Computed values

When the reaction CuO(Cp)* → CuO* + (Cp)* on Cu(111) is calculated with r2SCAN+rVV10//rev-vdW-DF2 (remark: the same calculation in rev-vdW-DF2 missed its lab check), the forward activation barrier from the adsorbed reactant is 0.59 eV.

When a C atom (bonded to 3 H and Si; one of 2 alike) of intact adsorbed SiMe2Cl2 on OH-terminated amorphous HfO<sub>2</sub> (6.7 OH nm⁻²) (adsorbate coverage of 0.84 per nm²) is calculated with HSE06 ΔSCF on r2SCAN+rVV10 geometries (remark: its lab check passed, but had no case like this; one small patch, and a learned potential made the glass; at best metastable, as a reacted form is lower; a bond of the surface opens), the C 1s core-level binding energy (CLBE, from the surface's pre-adsorption vacuum level, aligned to one measured peak) is 289.01 eV.

We ran transition-state theory on r2SCAN+rVV10 with RPBE's prefactor on a single Au atom adsorbed at the B step edge (triangular microfacet) of Co(0001) (remark: this method missed its lab check on barriers; the prefactor is assumed, and may be tenfold off; only a scale, as the barrier is under 3 kT) and found that its interlayer mass-transport rate per path, exchange mechanism, downward, at 25 °C is 1.6e+11 s⁻¹, its interlayer mass-transport rate per path, exchange mechanism, downward, at 100 °C is 2.3e+11 s⁻¹, its interlayer mass-transport rate per path, exchange mechanism, downward, at 250 °C is 3.4e+11 s⁻¹ and its interlayer mass-transport rate per path, exchange mechanism, downward, at 400 °C is 4.3e+11 s⁻¹.

When an O vacancy with added H near the interface of SiO<sub>2</sub> on Si<sub>0.5</sub>Ge<sub>0.5</sub>(001) strained to Si (0.3 Å from interface 1 on the Si<sub>0.5</sub>Ge<sub>0.5</sub> side) is calculated with HSE06 (remark: one site in one model; not checked against measurements), the ΔE<sub>rxn</sub> for passivation at E<sub>F</sub> = (E<sub>C</sub> + E<sub>V</sub>)/2 of Si<sub>0.5</sub>Ge<sub>0.5</sub> (molecular H<sub>2</sub> reservoir, negative = exothermic) is 0.56 eV.

We ran PBEsol on Mg-Nb co-doped m-HfO<sub>2</sub> (P21/c), 6.25 cat% Mg and 12.5 cat% Nb (fully relaxed, single Hf<sub>26</sub>Nb<sub>4</sub>Mg<sub>2</sub>O<sub>64</sub> SQS) (remark: not checked against measurements) and found that its energy above the polar orthorhombic phase (Pca2_1) is -72.5 meV per formula unit.

When the W/o-Hf<sub>0.5</sub>Zr<sub>0.5</sub>O<sub>2</sub>/W stack in short circuit ((001)-oriented Pca2_1 film, (110)-oriented metal) (8 cation layers, chemically ordered alloy, body-centered cubic W strained into lattice match with the film, sharp-interface monodomain model, P relative to Fm-3m fluorite, top-interface O excess of 1/6 per terminating cation, polarized from top to bottom) is calculated with PBEsol on r2SCAN+rVV10 geometries (remark: not checked against measurements), the out-of-plane electric field in the film (negative when opposite to the polarization) is 2.4 MV/cm.

When the gas-phase dissociative electron attachment e⁻ + Y(iPr)Cl2 → Y(iPr)Cl⁻ (rearranged) + Cl is calculated with B2GP-PLYP-D3(BJ)//ωB97X-D3(BJ) (remark: not checked against measurements), the E<sub>th</sub> (thermochemical, 0 K) is 4.35 eV.

When C on Ga's site with added H near the interface of Si3N4 on the polar faces of GaN (5.7 Å into the GaN from interface 1, the Ga face, (0001), of GaN against Si3N4) is calculated with TASK (remark: one site in one model; shallow levels aren't counted; the passivant doesn't stay bonded at the defect), the equilibrium charge state with E<sub>F</sub> = E<sub>VBM</sub> of GaN is 2 e and the most stable defect charge when the Fermi energy is at the bottom of the GaN conduction band is 0.00 e.

We ran LDA on r2SCAN+rVV10 geometries on a shorted capacitor of wurtzite Al0.67Sc0.33N (0001) on Pt(111) and under Nb-ended NbN(111) (8 cation planes thick, ordered alloy with zigzag chains of the rarer cation, fcc Pt and rock-salt NbN strained to fit the film, abrupt single-domain model) (remark: not checked against measurements; the top electrode is strained by up to 5.0%; a band edge is near the Fermi level in r2SCAN+rVV10, so carriers may spill into the film) and found that its change in mean electron barrier of both interfaces on polarization reversal (P<sub>up</sub> − P<sub>down</sub>) is -0.77 eV.

When interstitial Li in diamond-cubic Ge in Fd-3m (at the measured lattice, charge +1, Td symmetry) is calculated with RPBE, the mean Li–Ge distance over 4 neighbors of the defect Li atom in a 64-site cell with one k-point is 2.540 angstrom.

We ran r²SCAN on cleavage on the (111) plane of AlSb in F-43m (cut between atomic planes 2.67 Å apart, with Al outermost on one side and Sb on the other) (remark: on a k-mesh that may miss the band edges) and found that its theoretical energy gap E<sub>g</sub> with the separation across the cleavage plane rigidly increased by 1.05 Å is 0.65 eV, its theoretical energy gap E<sub>g</sub> with the separation across the cleavage plane rigidly increased by 1.4 Å is 0.30 eV, its theoretical energy gap E<sub>g</sub> with the separation across the cleavage plane rigidly increased by 1.9 Å is 0.00 eV, its theoretical energy gap E<sub>g</sub> with the separation across the cleavage plane rigidly increased by 2.6 Å is 0.00 eV and its theoretical energy gap E<sub>g</sub> with the separation across the cleavage plane rigidly increased by 3.6 Å is 0.00 eV.

When an O atom (bonded to 3 In and 1 Zn; 3.87 Å from the defect) at an O vacancy (charge +2; the missing O was bonded to 4 In and 1 Zn; nearest metals Zn at 2.3 Å, In at 2.4 Å, In at 2.4 Å, In at 2.5 Å and In at 2.8 Å) in amorphous ternary oxide containing indium and zinc in a mole ratio of 2 to 1 is calculated with HSE06 on r2SCAN geometries (remark: such values missed their lab check; a learned potential made the glass; includes a lasting rearrangement of the glass), the ¹⁷O C_Q is -1.20 MHz.

When the transition state of the gas-phase protolysis SiH(N(CH3)2)(OH)2 + H2O → Si(N(CH3)2)(OH)3 + H2 (S = 0 pathway) is calculated with ωB97X-D3(BJ), the H–H distance of the bond being formed is 1.16 angstrom and the Mayer BO (H-H, forming) is 0.36.

When an N atom (bonded to H and 2 C, and to Ru of the surface) of intact adsorbed HNEtMe on uncovered (0001) face of ruthenium (adsorbate coverage of 0.99 per nm²) is calculated with r2SCAN ΔSCF on r2SCAN+rVV10 geometries (remark: not checked against measurements), the core-level N 1s binding-energy shift (relative to N bonded to H and 2 C in gaseous HNEtMe, after adding the adsorbate-free surface's work function) is 0.13 eV, the initial-state part of the N 1s shift (relative to N bonded to H and 2 C in gaseous HNEtMe, after adding the adsorbate-free surface's work function) is 3.14 eV and the final-state (screening) part of the N 1s shift (relative to N bonded to H and 2 C in gaseous HNEtMe, after adding the adsorbate-free surface's work function) is -3.01 eV.

We ran r2SCAN+rVV10 on an interfacial O vacancy in the SiO<sub>2</sub>/Si(001) model 2 (1.4 Å into the Si from interface 1, total charge 0, reaction: Si-Si + H2S → Si-SH + H-Si) (remark: one path at one site in one model; may include a change elsewhere in the stack; not checked against measurements) and found that its IS energy referenced to the separated reactants, neutral site and gas-phase H<sub>2</sub>S is 0.49 eV, its TS energy referenced to the separated reactants, neutral site and gas-phase H<sub>2</sub>S is 1.59 eV and its energy of the final state with respect to the neutral site plus free H<sub>2</sub>S is -0.04 eV.

We ran CCSD(T)//ωB97X-D3(BJ) on the gas-phase dissociative electron attachment e⁻ + TaCl5(AsH3) → TaCl4(AsH3) + Cl⁻ (remark: not checked against measurements) and found that its E<sub>th</sub> (thermochemical, 0 K) is 0.13 eV.

We ran RPBE//rev-vdW-DF2 on CH<sub>3</sub>C/D0_23-ZrAl<sub>3</sub>(110) (Al-terminated) (remark: the same calculation in rev-vdW-DF2 missed its lab check) and found that its formation energy referenced to gas-phase CH<sub>4</sub> and H<sub>2</sub> is 2.58 eV.

We ran r2SCAN+rVV10 on Zn cluster with 6 atoms on Mo(110) (most stable structure located, not reacted with the substrate) (remark: this method missed its lab check) and found that its cluster binding energy per atom vs. separated adatoms on the surface (positive = bound) is 0.26 eV, its detachment energy of one atom to an isolated adatom is 0.36 eV, its formation energy per metal atom (reference: bulk metal) is -0.49 eV, its binding energy per atom relative to free atoms (positive = bound) is 2.17 eV, its fragmentation energy, N → 4 + 2 atoms, both fragments adsorbed is 0.54 eV and its fragmentation energy, N → 3 + 3 atoms, both fragments adsorbed is 0.55 eV.

When the reaction In-O + HBr → In-Br + H-O of one molecule with one In-O bond in amorphous InGaZnO4 (at one 2.09 Å bond picked for a low transition state, with the attacked In bonded to 5 O, and the leaving O to 1 Zn and 2 In at angles of 93° and 132° to the bond, in the product) is calculated with r2SCAN+rVV10 (remark: a learned potential made the glass; other bonds change too; the molecule falls apart with no barrier), the Bader charge on In at the site of attack is 1.88 e, the QTAIM charge of the leaving O atom is -1.27 e, the net Bader charge on the reacting molecule's Br is -0.61 e and the atoms-in-molecules (AIM) net charge of the transferred hydrogen is 0.60 e.

When a N-site vacancy complexed with Si-site B in β-silicon nitride (at the N site with 3 Si neighbors (average distance 1.73 Å), spin moment 0 μB in the +2 charge state and 1 μB in the +1 charge state) is calculated with r2SCAN + one-dimensional multiphonon theory with HSE06 coupling (remark: one charge is never the lowest (negative U); the carrier changes its orbital on the way; from an extrapolated curve; other routes probably dominate; such values missed their lab check badly, and real capture can be far faster), the direct non-radiative multiphonon capture cross-section for electrons at 300 K, defect initially in charge state +2 is 6e-20 cm².

We ran r2SCAN ΔSCF on r2SCAN+rVV10 geometries on a C atom (in C12H21O5Ti; bonded to 3 H and C; C-C 1.49 Å) of the adsorbed product of the step O-Ti(C5Me5)(OMe)2* + O3 → O-Ti(OMe)2(C5Me5O3)* (earlier: Ti(C5Me5)(OMe)3 binds at O-H and loses OMe as MeOH) on α-cristobalite SiO2(101) with 4.9 single silanols per nm² (coverage 0.61 per nm²) (remark: its lab check passed, but had no case like this; the product may have lower forms) and found that its C 1s core-level binding energy (CLBE, from the surface's pre-adsorption vacuum level, aligned to one measured peak) is 291.09 eV.

We ran harmonic transition-state theory on r2SCAN+rVV10//rev-vdW-DF2 on the reaction AlH(Cp)* → AlH* + (Cp)* on Al/Cu-terminated η2-CuAl(001) (axes b < c < a) (remark: the same calculation in rev-vdW-DF2 missed its lab check on barriers) and found that its log10 k<sub>f</sub>(200 °C) in s⁻¹ is 9.1, its log10 k<sub>f</sub>(300 °C) in s⁻¹ is 9.7, its log10 k<sub>f</sub>(400 °C) in s⁻¹ is 10.0 and its log10 of the reverse rate constant in s⁻¹ at 300 °C, per site at unit coverages is 7.8.

When the dissociation of adsorbed Al(CH<sub>3</sub>)<sub>2</sub>Cl into adsorbed Al(CH<sub>3</sub>)Cl and CH<sub>3</sub> on the Al/Ni-terminated NiAl(110) surface bearing 2.4 acetylacetonate (acac) per nm² (1.64 nm² cell, acac: acetylacetonate) is calculated with rev-vdW-DF2 (remark: the saddle has no imaginary mode on a rigid slab), the d(Al–C) at the transition state for the bond being cleaved is 3.15 angstrom, the net atomic Bader charges summed over the adsorbate in the transition state is -0.39 e and the ΔE<sub>ZPE</sub>‡ for the forward reaction is -0.02 eV.

We ran r²SCAN on Cd migration by the vacancy mechanism in Nb2N in P-31m (on Nb's site, paired with a vacancy of Nb) and found that its Bader charge on Cd at the saddle point is -0.01 e, its m_Cd at the TS is 0 μB, its saddle-point relaxation volume is 2.2 Å³, its minimum Cd-N distance at the transition state is 2.32 angstrom and its minimum Cd-Nb distance at the transition state is 2.77 angstrom.

We ran harmonic transition-state theory on r2SCAN+rVV10//rev-vdW-DF2 on CH<sub>3</sub>C(CH<sub>2</sub>)N* → CH<sub>3</sub>CN* + CH<sub>2</sub>* on N-precovered, Si-terminated CoSi<sub>2</sub>(111) (5.4 N/nm²) (cell cross-section 1.12 nm^2) (remark: the same calculation in rev-vdW-DF2 missed its lab check on clean surfaces' barriers; the surface itself rearranges; the layer has a lower arrangement that the search missed; the barrier may be too high, as the path starts above the reactants' lowest state; may include a further rebuilding of the surface; the layer is metastable) and found that its log10 k<sub>f</sub>(200 °C) in s⁻¹ is -17.1, its log10 k<sub>f</sub>(300 °C) in s⁻¹ is -11.8 and its log10 k<sub>f</sub>(400 °C) in s⁻¹ is -8.1.

When Si-site Be complexed with C-site B in 4H-silicon carbide (lowest-energy structure taken separately for each charge) is calculated with r²SCAN (remark: not checked against measurements), the lowest principal value of the elastic dipole tensor for q = -1, E<sub>F</sub> = E<sub>VBM</sub> (positive = expansive) is -1.1 eV, the median eigenvalue of P<sub>ij</sub> for q = -1 and E<sub>F</sub> = E<sub>v</sub> (positive = lattice expansion) is 7.1 eV and the P<sub>max</sub>(q = -1, E<sub>F</sub> = E<sub>VBM</sub>), largest eigenvalue of the elastic dipole tensor (positive = expansion) is 11.5 eV.

When a freestanding (111) thin film (t = 0.64 nm) of tantalum nitride (TaN) in Fm-3m, #225 (5-layer slab, Ta-terminated on both sides) is calculated with r²SCAN (remark: not checked against measurements), the energy per atom relative to the bulk crystal at 0 K (excess atoms referenced to Ta metal) is 0.510 eV/atom and the 0 K surface excess energy per nominal area with a metallic Ta reservoir for off-stoichiometric atoms is 2.43 J m⁻².

When vacancy-assisted La migration in rhodium silicide (RhSi) in Pnma, #62 (substitutional on the Si site, paired with a Si vacancy, b < a < c setting) is calculated with r²SCAN (remark: this method missed its lab check; may not be converged with the cell's size), the activation energy for diffusion with a frozen-in vacancy concentration is 0.07 eV.

We ran HSE06 on a single nitrogen vacancy near the interface of fully strained Al<sub>0.5</sub>Ga<sub>0.5</sub>N on (0001)-oriented GaN (6.1 Å into the Al<sub>0.5</sub>Ga<sub>0.5</sub>N from interface 1, the Ga-face (0001) of GaN against Al<sub>0.5</sub>Ga<sub>0.5</sub>N, site bonded to 2 Al + 2 Ga) (remark: one site in one model; a metastable level; this method missed its lab check) and found that its trap energy E<sub>T</sub> − E<sub>v</sub> in GaN band-edge reference, vertical transition +3 → +2 is 1.68 eV, its relaxation energy after the vertical transition from charge +3 to +2 is 1.08 eV and its mass-weighted displacement ΔQ between charge states +3 and +2 is 3.7 amu^½ Å.

We ran HSE06 on an interstitial H atom complexed with Ga-site Sn in α-gallium nitride (charge +1, spin 1/2, about Cs symmetry, nucleus: H with 1 N at 1.03 Å, part of the defect, 3.57 Å from the atom with the most spin) (remark: this charge is never the stable one) and found that its eigenvalue of A(¹H) closest to zero is 134 MHz, its middle principal ¹H HFC value by magnitude is 134 MHz and its ¹H principal hyperfine coupling constant (largest in magnitude) is 143 MHz.

When interstitial Ga in TaSi2 in P6222 is calculated with r²SCAN (remark: not checked against measurements; it pushes an atom of Si off its site), the heat of solution of Ga from bulk gallium is 4.37 eV.

We ran HSE06 on Al-site Mo in α-alumina (charge +2, spin 1/2, about C1 symmetry, nucleus: O with 3 Al at 1.89 to 2.05 Å and 1 Mo at 1.93 Å, 1.93 Å from the atom with the most spin) and found that its isotropic part of the ¹⁷O hyperfine tensor is -2.51 MHz, its axial component of the ¹⁷O hyperfine tensor, (A∥ − A<sub>iso</sub>)/2 is -11.4 MHz, its ¹⁷O quadrupolar coupling constant C<sub>Q</sub> is 3.10 MHz, its η<sub>EFG</sub> is 0.81, its site spin magnetisation (Voronoi-cell integration) is 0.070 electrons and its s contribution to the site's PAW-sphere spin magnetisation is 0.001 electrons.